With PBEsol on HSE06 geometries, we obtain for the N-F pair (N_O–F_O) in hexagonal lanthanum oxide (charge -1, spin 1/2, on the O site with 6 La at a mean 2.73 Å and the O site with 4 La at a mean 2.39 Å, about Cs symmetry, nucleus: O with 4 La at 2.32 to 2.46 Å, 2.46 Å from the atom with the most spin, mean of 2 alike) (remark: this charge is never the stable one; the defect's images may have set the spin's place; the sign means little, as η is near 1) a ¹⁷O CQ of 0.88 MHz.
With r²SCAN on HSE06 geometries, we obtain for the vacancy-Zn pair (v_O–Zn_Ga) in β-gallium oxide (C2/m) (charge 0, spin 1/2, on the O site with 3 Ga at a mean 1.91 Å and the Ga site with 6 O at a mean 2.00 Å, about C1 symmetry, nucleus: O with 3 Ga at 1.85 to 1.91 Å, 3.47 Å from the atom with the most spin) (remark: this charge is never the stable one) a ¹⁷O CQ of 6.82 MHz and an atomic spin population (Voronoi partitioning) of 0.017 electrons.